Computed values

(110)-oriented Hf3RuZn2 surface [#123], 6.9 Å slab by r2SCAN -> WF 4.3 eV
MgAgZn2 [#119] by r2SCAN -> lattice parameter a 4.170 Å, c-axis length 7.383 Å
PtBi2Se [#166], neutral selenium vacancy, 28-atom supercell, elemental reference states by r2SCAN+SOC (remark: doubtful: it includes the strain energy of another functional's geometry) -> energy of formation 0.6 eV
Mg2CdZnSe4 [#156], aluminum on the cadmium site, 1 out of 4 by HSE06 -> ΔE_sub 0.9 eV
CdZn4S2Te3 [#160] by r2SCAN+D3(BJ)+SOC -> calculated VBM–CBM gap 0.6 eV
Ti2V3W [#166] by HSE06 -> mean atomic volume 15 Å3/atom
La2AgCu [P4/mmm], (110) surface, 5.2 Å film by WC -> N(E) within ~0.2 eV of E_F 1.581 states/eV per atom
VW4CN4 [#156], neutral tungsten vacancy (site 4 of 4), supercell size: 40 atoms by PBEsol+DMFT -> maximum PM-phase persistent d-shell moment 0.134 Bohr magnetons, highest instantaneous on-site magnetic moment of the d electrons 1.729 Bohr magnetons